Computed values

Compound  Symmetry  System  Method  Density of states within about 0.4 eV of the Fermi level [states/eV per atom]
TaNb6C3N4  Cm  neutral B interstitial, 42-atom cell  r2SCAN+SOC  0.354
Hf₃B₂  P4/mbm, No. 127  -  mBEEF  0.763